{"compound": "cubic Li2Ni6B (lithium nickel boride)", "space_group": "Fm-3m, no. 225", "method": "PBE", "magnetic moment [μB per atom]": 0.18}
{"compound": "trigonal Ta2S3 (tantalum sulfide)", "space_group": "P-31m, no. 162", "method": "r2SCAN+rVV10", "magnetic moment [μB per atom]": 0.00}
{"compound": "NaBO2", "space_group": "P21/c", "method": "HSE06", "magnetic moment [μB per atom]": 0.00}
{"compound": "CsKO", "space_group": "P4/nmm", "method": "r2SCAN", "magnetic moment [μB per atom]": 0.00}
{"compound": "Mn2ScNbO6", "space_group": "R3", "method": "r2SCAN", "magnetic moment [μB per atom]": 0.00}
{"compound": "Mg2Ni4In3", "space_group": "R-3m", "method": "r2SCAN", "magnetic moment [μB per atom]": 0.00}
{"compound": "hexagonal actinium fluoride (AcF3)", "space_group": "P6_3/mmc, no. 194", "method": "r2SCAN+rVV10", "magnetic moment [μB per atom]": 0.00}
{"compound": "triclinic Li3BiF6 (lithium bismuth fluoride)", "space_group": "P-1, no. 2", "method": "r2SCAN", "magnetic moment [μB per atom]": 0.00}
{"compound": "rhombohedral intermetallic Y3Pd2", "space_group": "R-3, no. 148", "method": "r2SCAN", "magnetic moment [μB per atom]": 0.00}
{"compound": "Cs2EuI4", "space_group": "I4/mmm", "method": "r2SCAN", "magnetic moment [μB per atom]": 0.00}
{"compound": "hexagonal Mn5Ge3C", "space_group": "P6_3/mcm, no. 193", "method": "PBE", "magnetic moment [μB per atom]": 1.12}
{"compound": "tetragonal V2NH", "space_group": "I4_1/amd, no. 141", "method": "r2SCAN", "magnetic moment [μB per atom]": 0.00}
{"compound": "rhombohedral Na2Cd4S5 (sodium cadmium sulfide)", "space_group": "R3m, no. 160", "method": "r2SCANh", "magnetic moment [μB per atom]": 0.00}
{"compound": "spinel mercury chromite", "method": "HSE06", "magnetic moment [μB per atom]": 0.86}
{"compound": "orthorhombic Au12S3Br4", "space_group": "Fmm2, no. 42", "method": "r2SCAN+rVV10", "magnetic moment [μB per atom]": 0.00}
{"compound": "orthorhombic Na5GaO4 (sodium gallium oxide)", "space_group": "Pmmn, no. 59", "method": "r2SCAN", "magnetic moment [μB per atom]": 0.00}
{"compound": "orthorhombic RbAgHfTe3 (rubidium silver hafnium telluride)", "space_group": "Cmcm, no. 63", "method": "PBE", "magnetic moment [μB per atom]": 0.00}
{"compound": "orthorhombic K3Ra2BaSb3 (potassium radium barium antimonide)", "space_group": "Imm2, no. 44", "method": "r2SCAN", "magnetic moment [μB per atom]": 0.00}
{"compound": "Li2CdZnP2", "space_group": "R3m", "method": "HSE06", "magnetic moment [μB per atom]": 0.00}
{"compound": "rhombohedral CrMo3F12 (chromium molybdenum fluoride)", "space_group": "R-3, no. 148", "method": "PBE", "magnetic moment [μB per atom]": 0.00}
{"compound": "Li4CdO3", "space_group": "Cm", "method": "r2SCAN", "magnetic moment [μB per atom]": 0.00}
{"compound": "triclinic Mg2Be5Se2I10", "space_group": "P1, no. 1", "method": "r2SCAN", "magnetic moment [μB per atom]": 0.00}
{"compound": "Li14Al2Si3", "space_group": "R3m", "method": "PBE", "magnetic moment [μB per atom]": 0.00}
{"compound": "CaMn2Sb2", "space_group": "P-3m1", "method": "r2SCAN", "magnetic moment [μB per atom]": 0.00}